LDA gives ScBi2SbSe6 (R3m, #160) a formation enthalpy of -0.64 eV/atom.
LDA gives KGeI3 (R3m) a formation enthalpy of -1.07 eV/atom.
r²SCAN+rVV10 predicts that tungsten trisulfide (P4/ncc, #130) (remark: doubtful: it includes the strain energy of another functional's geometry) has a formation enthalpy of -0.42 eV/atom.
PBEsol predicts that GeVCSn (P3m1, #156) has a formation enthalpy of 0.69 eV/atom.
MACE-MPA-0 (machine-learned potential) gives Nb2RuCo (P4/mmm, #123) (remark: doubtful: it relaxed to a cell whose proportions differ from the given one's by over 8%) a formation enthalpy of -0.11 eV/atom.
LDA predicts that B2 MgPd has a formation enthalpy of -0.73 eV/atom.
PBE predicts that NiCu2AuSn2 (I4mm) has a formation enthalpy of -0.08 eV/atom.
PBE+D4 predicts that silver diphosphide (P2_1/c, #14) has a formation enthalpy of -0.04 eV/atom. In the lab, it shows a formation enthalpy of -11 kcal/mol (298 K).
SevenNet-l3i5 (machine-learned potential) predicts that Pd2AuHg (Fm-3m) has a formation enthalpy of -0.15 eV/atom.
SevenNet-0 (machine-learned potential) predicts that IrPdNi2Ge4 (Pm, #6) has a formation enthalpy of -0.38 eV/atom.
PBE+rVV10L gives HfNb2N3 (P-3m1, #164) (remark: doubtful: it includes the strain energy of another functional's geometry) a formation enthalpy of -1.36 eV/atom.
PBEsol gives RhCuAl2 (P4/mmm, #123) a formation enthalpy of -0.64 eV/atom.
PBEsol predicts that Co2VSi6 (P-3m1, #164) (remark: doubtful: it includes the strain energy of another functional's geometry) has a formation enthalpy of -0.38 eV/atom.
PBEsol gives rock salt germanium monosulfide (Fm-3m, #225) a formation enthalpy of -0.30 eV/atom. In the lab, GeS (orthorhombic, Pnma) shows a formation enthalpy of -69 kJ/mol, or -0.358 eV/atom.
PBE predicts that Ag6ZnIn (P4/mmm, #123) has a formation enthalpy of -0.03 eV/atom.
r2SCAN predicts that copper(I) fluoride (I4/mmm, #139) has a formation enthalpy of -1.04 eV/atom.
r2SCAN predicts that Zr3InN4 (Pm-3m, #221) has a formation enthalpy of -1.32 eV/atom.
PBE+U gives Cs5Fe3O6 (I-42d, #122) a formation enthalpy of -1.55 eV/atom.
PET-OMat-S (machine-learned potential) gives Sr2NiWS6 (Fm-3m, #225) a formation enthalpy of -0.85 eV/atom.
PBEsol predicts that TaZrTi2Si8 (Amm2, #38) has a formation enthalpy of -0.62 eV/atom.
PBE+U predicts that Na3CoNiO4 (Cmcm, #63) has a formation enthalpy of -1.45 eV/atom.
PET-OMAD-S (machine-learned potential) gives BiGaTa2Se8 (P2, #3) (remark: doubtful: it includes the strain energy of another functional's geometry) a formation enthalpy of -0.52 eV/atom.
SevenNet-0 (machine-learned potential) gives GeSiO4 (C2221) a formation enthalpy of -2.25 eV/atom.
PET-MAD-S 1.6 (machine-learned potential) predicts that Pt2Te2SeS (Pm, #6) has a formation enthalpy of -0.43 eV/atom.
MACE-MPA-0 (machine-learned potential) predicts that Pb4S2SeTe (C2/m, #12) has a formation enthalpy of -0.51 eV/atom.
PBEsol gives Pb2HfTiO6 (P21/c) a formation enthalpy of -2.46 eV/atom.
PBE predicts that magnesium silicon nitride (P3m1, #156) has a formation enthalpy of -0.80 eV/atom.
r2SCAN gives MnTa2W2Cr (C2/m, #12) (remark: doubtful) a formation enthalpy of 0.05 eV/atom.
PW91 gives MnPd2Sb (P4/mmm, #123) (ferromagnetic configuration) (remark: doubtful: it includes the strain energy of another functional's geometry) a formation enthalpy of -0.27 eV/atom.
MACE-MPA-0 (machine-learned potential) predicts that FeCo5Pd2 (P3m1) has a formation enthalpy of 0.07 eV/atom.
PBE predicts that TiGeSi (F222, #22) has a formation enthalpy of -0.46 eV/atom.
r²SCAN+rVV10 gives TaMoSb2Cl2 (P-6m2, #187) (remark: doubtful: it includes the strain energy of another functional's geometry) a formation enthalpy of -0.38 eV/atom.